Sr2Ti2O5 (No. 131)
functional: r²SCAN
G: 90 GPa
Young's modulus: 225 GPa

Sr3SnI2 (C2/c)
functional: r2SCAN+rVV10
formation energy from the elements: -1.4 eV atom⁻¹

Mo2F (No. 164)
functional: G0W0 from r2SCAN
τe at 2 eV (G₀W₀): 4.8 fs
λ_IMFP of electrons at an energy of 2 eV (G0W0): 2.2 nm
λ_IMFP of electrons at an energy of 5 eV (G0W0): 1.1 nm
inelastic lifetime τ of 2 eV holes in the G0W0 approximation: 4.0 fs
hole IMFP at 2 eV (G0W0): 0.9 nm

Li3YZr3Ni4In3Bi (No. 160), temperature: 300
functional: Boltzmann equation in PET-OMat, on a structure that the potential relaxed and DFT didn't
relative weight of the Wigner coherence term in κ_lat at 300 K (BTE with an ML interatomic potential): 3.43 %
four-phonon scattering fraction for heat-carrying phonons at 300 K (BTE, MLIP): 5.6 %
Λ50 at 300 K (phonon BTE, MLIP): 33.6 nm
κL along a at 300 K (MLIP, BTE): 4.03 W/mK
κph,b (300 K, MLIP + BTE): 4.03 W/mK
lattice contribution to the c-axis thermal conductivity at 300 K from Boltzmann transport theory with a machine learning potential (MLP): 4.13 W/mK